indium gallium zinc oxide (InGaZnO4) [P2/m, #10], Os atom occupying a Ga lattice site, Ga and Zn ordered in rows, charge +2, spin 1/2, about Cs symmetry / hybrid DFT (HSE06) / integrated spin density summed over all Ga sites 0.00 electrons / integrated spin density summed over all In sites 0.01 electrons / integrated spin density summed over all O sites 0.31 electrons / integrated spin density summed over all Os sites 0.68 electrons / integrated spin density summed over all Zn sites 0.01 electrons
wurtzite gallium(III) nitride, O atom occupying a N lattice site adjacent to a Ga monovacancy, charge 0, spin 1, about Cs symmetry / PBEsol on HSE06 geometries (remark: the ground state is unsure) / integrated spin density summed over all Ga sites 0.01 electrons / integrated spin density summed over all N sites 1.99 electrons / integrated spin density summed over all O sites 0.00 electrons